When RuRhCo8 [P3m1] is calculated with MACE-MPA-0 (machine-learned potential), the elastic modulus C44 is 82.33 GPa.
We ran MACE-MPA-0 (machine-learned potential) on Ge9Si5 [R3m] and found that its elastic modulus C44 is 37.74 GPa, its Poisson's ratio (Voigt–Reuss–Hill average) is 0.261, its empirical Vickers hardness estimate is 6.497 GPa, its longitudinal acoustic velocity (polycrystalline average) is 5.599 km s⁻¹, its vt (polycrystal) is 3.184 km s⁻¹ and its θD from the mean sound velocity is 375.0 K.
When wurtzite BeSe [P63mc] is calculated with MACE-MPA-0 (machine-learned potential), the elastic modulus C44 is 39.12 GPa.
We ran SevenNet-l3i5 (machine-learned potential) on tetragonal Mg4InNbO8 [I-4, tetragonal] and found that its elastic modulus C44 is 41.59 GPa, its Poisson's ratio (Voigt–Reuss–Hill average) is 0.341, its longitudinal acoustic velocity (polycrystalline average) is 5.736 km s⁻¹, its vt (polycrystal) is 2.816 km s⁻¹ and its θD from the mean sound velocity is 389.0 K.
When Pb2HfZrO6 [R3m] is calculated with MACE-MPA-0 (machine-learned potential), the elastic modulus C44 is 46.88 GPa.
We ran PET-MAD-S 1.6+D3(BJ) (machine-learned potential) on rhombohedral HgMgSeTe [R3m, rhombohedral] and found that its elastic modulus C44 is 13.70 GPa, its Poisson's ratio (Voigt–Reuss–Hill average) is 0.351, its longitudinal acoustic velocity (polycrystalline average) is 3.263 km s⁻¹, its vt (polycrystal) is 1.562 km s⁻¹ and its θD from the mean sound velocity is 167.3 K.
We ran GGA-PBEsol on fcc Au and found that its elastic modulus C44 is 35.71 GPa, its Poisson's ratio (Voigt–Reuss–Hill average) is 0.435, its longitudinal acoustic velocity (polycrystalline average) is 3.294 km s⁻¹, its vt (polycrystal) is 1.118 km s⁻¹ and its θD from the mean sound velocity is 147.3 K. When it is measured, the C44 is 42 GPa (cubic, single crystal, 296.5 K), the Poisson's ratio is 0.42 (hard drawn), the longitudinal speed of sound is 3240 m/s (293 K, hard-drawn), the transverse speed of sound is 1200 m/s (293 K, hard-drawn) and the Debye temperature is 165 K (fcc).
When tetragonal Pt3Zn2Al [P4/mmm, tetragonal] is calculated with PET-OMat-S (machine-learned potential), the elastic modulus C44 is 66.84 GPa.
We ran PET-MAD-S 1.6 (machine-learned potential) on AlB4Sb5 [R3m] and found that its elastic modulus C44 is 51.25 GPa.
When tetragonal SnZnSe2 [I4/mcm, tetragonal] is calculated with PET-OMAD-S (machine-learned potential) (remark: doubtful), the elastic modulus C44 is 0.52 GPa and the Poisson's ratio (Voigt–Reuss–Hill average) is 0.437.
When LiZn7 [P-6m2] is calculated with MACE-MPA-0 (machine-learned potential), the elastic modulus C44 is 24.51 GPa, the Poisson's ratio (Voigt–Reuss–Hill average) is 0.361, the longitudinal acoustic velocity (polycrystalline average) is 3.516 km s⁻¹, the vt (polycrystal) is 1.638 km s⁻¹ and the θD from the mean sound velocity is 224.2 K.
When wurtzite ZnTe [P63mc] is calculated with DFT-LDA, the elastic modulus C44 is 21.50 GPa, the Poisson's ratio (Voigt–Reuss–Hill average) is 0.296, the longitudinal acoustic velocity (polycrystalline average) is 3.897 km s⁻¹, the vt (polycrystal) is 2.096 km s⁻¹ and the θD from the mean sound velocity is 233.1 K. In experiments on ZnTe (F-43m), the Poisson's ratio is 0.3, the longitudinal speed of sound is 3.8 km/s (298 K) and the Debye temperature is 223.2 K (0 K value from elastic constants).
We ran Stillinger-Weber (force field) on trigonal Hg2ZnS2Se [P3m1, trigonal] and found that its elastic modulus C44 is 23.88 GPa, its Poisson's ratio (Voigt–Reuss–Hill average) is 0.336, its longitudinal acoustic velocity (polycrystalline average) is 3.862 km s⁻¹, its vt (polycrystal) is 1.921 km s⁻¹ and its θD from the mean sound velocity is 221.8 K.
We ran rVV10 on rhombohedral graphite (C) [R-3m, rhombohedral] (initial symmetry C2/m) and found that its elastic modulus C44 is 4.04 GPa, its energy relative to the R-3m (form 1) phase is 0.010 meV per atom and its Poisson's ratio (Voigt–Reuss–Hill average) is 0.209. In experiments on C (diamond, Fd-3m), the Poisson's ratio is 0.07 (298 K).
We ran PET-OMAD-S (machine-learned potential) on trigonal HfZrTiN3 [P3m1, trigonal] and found that its elastic modulus C44 is 187.1 GPa, its Poisson's ratio (Voigt–Reuss–Hill average) is 0.260, its longitudinal acoustic velocity (polycrystalline average) is 6.904 km s⁻¹, its vt (polycrystal) is 3.935 km s⁻¹ and its θD from the mean sound velocity is 588.2 K.
When tetragonal W3MoO12 [P4/mmm, tetragonal] is calculated with SevenNet-0 (machine-learned potential), the elastic modulus C44 is 58.31 GPa.